Task: estimate the HSE06 hybrid DFT result for Pt on Al's site in alpha-Al2O3 (R-3c) (charge -2, spin 1/2, about C1 symmetry, nucleus: Al with 6 O at 1.86 to 1.97 Å, 4.59 Å from the atom with the most spin) (remark: this charge is never the stable one; the isotropic part lacks core polarization).
Answer: ²⁷Al principal hyperfine constant A_ii (smallest in magnitude) 5.76 MHz, intermediate-magnitude principal component of A(²⁷Al) 5.89 MHz and ²⁷Al principal hyperfine constant A_ii (largest in magnitude) 7.49 MHz

Q: What does HSE06 hybrid DFT give for a Co dopant on an Al site in w-aluminum nitride (charge -2, spin 1, about C1 symmetry, nucleus: Al with 4 N at 1.81 to 1.94 Å, 3.01 Å from the atom with the most spin) (remark: the isotropic part lacks core polarization)?
A: The ²⁷Al principal hyperfine constant A_ii (smallest in magnitude) is 1.39 MHz, the intermediate-magnitude principal component of A(²⁷Al) is 1.51 MHz and the ²⁷Al principal hyperfine constant A_ii (largest in magnitude) is 3.90 MHz.